We ran TM on ordered Ba₀.₈Ca₀.₂Te [R3̄m, #166] (remark: doubtful: it includes the strain energy of another functional's geometry) and found that its E_f is -1.82 eV atom⁻¹.